Calculated properties

formula  system  functional  remark  stiffened longitudinal acoustic velocity along c [km s⁻¹]
Zn and Ta co-doped wurtzite GaN (33.3% and 16.7% of cation sites, respectively)  stress-free, Ga₂₄Zn₁₆Ta₈N₄₈ SQS supercell, one configuration  r²SCAN+rVV10  not checked against measurements  6.20
wurtzite-type ZnO containing In at 4.17% of cation sites and charge-balancing cation vacancies at 2.08% of cation sites  stress-free, Zn₄₅In₂O₄₈ SQS supercell, one configuration  r²SCAN+rVV10  not checked against measurements  6.03
Mg and Si co-doped wurtzite Al₀.₆₇Sc₀.₃₃N (4.17% and 4.17% of cation sites, respectively)  stress-free, Al₂₈Sc₁₆Si₂Mg₂N₄₈ SQS supercell, one configuration  r²SCAN+rVV10  -  8.75
wz-AlN with O impurities on 6.25% of anion lattice sites, compensated by vacancies on 2.08% of cation lattice sites  (0001) film, biaxial misfit strain 0%, Al₄₇N₄₅O₃ computational cell  r2SCAN  not checked against measurements  10.97
wurtzite AlN with Ca on 8.33% of the cation sites and Hf on 8.33% of the cation sites  stress-free, one quasi-random Al40Ca4Hf4N48 cell  PBEsol  -  8.58
B4 GaN with 2.08% cation deficiency and 2.08% nitrogen deficiency in the form of charge-compensating vacancies  fully relaxed Ga₄₇N₄₇ supercell  r²SCAN+rVV10  not checked against measurements  7.87
Ca and Nb co-doped wurtzite GaN (4.17% and 2.08% of cation sites, respectively)  stress-free, Ga₄₅Ca₂NbN₄₈ SQS supercell, one configuration  HSE06  not checked against measurements  7.82
wurtzite-type GaN with gadolinium substituted on 41.7% of the cation sites  stress-free, Ga₂₈Gd₂₀N₄₈ SQS supercell, one configuration  LDA  not checked against measurements  5.49
wurtzite ZnO with Ga on 8.33% of the cation sites and compensating vacancies on 4.17% of the cation sites  stress-free, one quasi-random Zn42Ga4O48 cell  r²SCAN+rVV10  not checked against measurements  6.19
wurtzite-type GaN with iron substituted on 25% of the cation sites  stress-free, Ga₃₆Fe₁₂N₄₈ SQS supercell, one configuration  r²SCAN+rVV10  not checked against measurements; the gap is narrow, which makes responses unsure; an electronic state is unsure  7.87
wurtzite-type AlN with lanthanum substituted on 16.7% of the cation sites  stress-free, Al₄₀La₈N₄₈ SQS supercell, one configuration  r2SCAN  -  8.74
wurtzite-type AlN with boron substituted on 4.17% of the cation sites  stress-free, Al₄₆B₂N₄₈ SQS supercell, one configuration  HSE06  -  11.25
Ca and Ta co-doped wurtzite AlN (33.3% and 16.7% of cation sites, respectively)  stress-free, Al₂₄Ca₁₆Ta₈N₄₈ SQS supercell, one configuration  PBEsol  -  5.90
wurtzite-type Al₀.₆₇Sc₀.₃₃N with gadolinium substituted on 8.33% of the cation sites  stress-free, Al₂₈Sc₁₆Gd₄N₄₈ SQS supercell, one configuration  r²SCAN+rVV10  -  7.96
wurtzite AlN with Sb on 8.33% of the cation sites  stress-free, one quasi-random Al44Sb4N48 cell  HSE06  -  9.75
wurtzite-type AlN containing Zr at 6.25% of cation sites and charge-balancing cation vacancies at 2.08% of cation sites  (0001) film, equibiaxial strain -1%, one SQS realization, cell contents Al₄₄Zr₃N₄₈  PBEsol  not checked against measurements  10.04
wurtzite AlN with Mg on 12.5% of the cation sites and Mo on 4.17% of the cation sites  stress-free, one quasi-random Al40Mg6Mo2N48 cell  LDA  -  9.64
wurtzite-type GaN with lanthanum substituted on 33.3% of the cation sites  (0001) film, equibiaxial strain +1%, one SQS realization, cell contents Ga₃₂La₁₆N₄₈  LDA  not checked against measurements  5.61
Ca and Si co-doped wurtzite Al₀.₆₇Sc₀.₃₃N (2.08% and 2.08% of cation sites, respectively)  stress-free, Al₃₀Sc₁₆SiCaN₄₈ SQS supercell, one configuration  LDA  -  8.53
wurtzite Al0.67Sc0.33N with P on 8.33% of the anion sites  stress-free, one quasi-random Al32Sc16P4N44 cell  r²SCAN+rVV10  -  8.99
wurtzite-type Al₀.₈₃Sc₀.₁₇N with gadolinium substituted on 8.33% of the cation sites  stress-free, Al₃₆Sc₈Gd₄N₄₈ SQS supercell, one configuration  HSE06  -  8.61
Zn and Si co-doped wurtzite AlN (16.7% and 16.7% of cation sites, respectively)  (0001) film, equibiaxial strain -3%, one SQS realization, cell contents Al₃₂Zn₈Si₈N₄₈  PBEsol  not checked against measurements  10.64
wurtzite AlN with Zn on 6.25% of the cation sites and compensating vacancies on 2.08% of the N sites  stress-free, one quasi-random Al45Zn3N47 cell  PBEsol  -  10.22
wurtzite-type GaN with lutetium substituted on 8.33% of the cation sites  (0001) film, equibiaxial strain -1%, one SQS realization, cell contents Ga₄₄Lu₄N₄₈  LDA  not checked against measurements  7.42
Li and Al co-doped wurtzite ZnO (8.33% and 8.33% of cation sites, respectively)  stress-free, Zn₄₀Li₄Al₄O₄₈ SQS supercell, one configuration  r²SCAN+rVV10  not checked against measurements  6.33
Na and Al co-doped wurtzite ZnO (8.33% and 8.33% of cation sites, respectively)  stress-free, Zn₄₀Na₄Al₄O₄₈ SQS supercell, one configuration  LDA  not checked against measurements  6.37
wurtzite-type Ga₀.₇₅Sc₀.₂₅N with lutetium substituted on 16.7% of the cation sites  stress-free, Ga₂₈Sc₁₂Lu₈N₄₈ SQS supercell, one configuration  LDA  not checked against measurements  5.96
wurtzite-type Al₀.₆₇Sc₀.₃₃N with boron substituted on 8.33% of the cation sites  (0001) film, equibiaxial strain -3%, one SQS realization, cell contents Al₂₈Sc₁₆B₄N₄₈  r²SCAN+rVV10  not checked against measurements  8.81
Sr and Hf co-doped wurtzite GaN (25% and 25% of cation sites, respectively)  stress-free, Ga₂₄Sr₁₂Hf₁₂N₄₈ SQS supercell, one configuration  LDA  not checked against measurements  5.07
vacancy-compensated Na-doped wurtzite ZnO (Na on 4.17% of cation sites, vacancies on 2.08% of O sites)  stress-free, Zn₄₆Na₂O₄₇ SQS supercell, one configuration  r2SCAN  not checked against measurements  6.21
Be and Ge co-doped wurtzite GaN (8.33% and 8.33% of cation sites, respectively)  stress-free, Ga₄₀Be₄Ge₄N₄₈ SQS supercell, one configuration  PBEsol  not checked against measurements  8.01
wurtzite AlN with Mg on 8.33% of the cation sites and Zr on 8.33% of the cation sites  (0001) film at 0% biaxial strain, one quasi-random Al40Mg4Zr4N48 cell  r2SCAN  not checked against measurements  9.85